| Crystal | Space group | Method | Remark | Result | experiment |
|---|---|---|---|---|---|
| Ag3Al5 | No. 10 | PET-MAD-S 1.6 (machine-learned potential) | - | atomic volume 16 Å3/atom | - |
| W4Ti3 | No. 160 | DFT-PBEsol | - | density of states within about 0.2 eV of the Fermi energy 1.030 states/eV per atom; isotropic shear modulus μ (Hill approximation) 78.95 GPa; Hill-averaged Young's modulus 211.4 GPa; c11 329.6 GPa; c12 167.2 GPa; c13 157.7 GPa | - |
| AgCuCdSiSe4 | No. 82 | PET-OMat-S (machine-learned potential) | - | bulk elastic modulus 54 GPa | - |
| Hg2Pb2Te3Se | No. 42 | SCAN | doubtful: the gap is so narrow that the bands may be crossed or inverted | calculated electronic band gap 0.0 eV | - |
| Cd2GeSiAs4 | No. 121 | DFT (r2SCAN) | - | density of states within about 0.4 eV of the Fermi energy 0.176 states/eV per atom; ω_max(Γ) of the simulation cell 382.6 cm⁻¹ | - |
| Ga2NSb | No. 26 | r2SCAN+D3(BJ)-ATM | - | density of states within about 0.2 eV of the Fermi energy 0.173 states/eV per atom | - |
| chalcopyrite MgSiN2 | No. 122 | DFT (r2SCAN) | - | lowest zone-center optical phonon frequency (negative if imaginary) 304.4 cm⁻¹; average κL at 300 K 66.91 W/(m K); lattice contribution to the thermal conductivity normal to the c axis at 300 K 69.85 W/(m K); c-axis component of the lattice thermal conductivity tensor at 300 K 61.04 W/(m K); isotopically pure lattice thermal conductivity κ_pure at 300 K, averaged over x, y and z 71.64 W/(m K) | MgSiN2 (Pna21): thermal conductivity 23 W/(m K) (ceramic, 300 K) |
| Mg3Cd4S5Se2 | R3m | DFT-PBEsol | - | ΔEf -0.9 eV/atom | - |